With WC, we obtain for Cd2SiO4 (space group I4/mmm) (remark: without LO-TO splitting) an ω_max(Γ) of 818 cm^-1.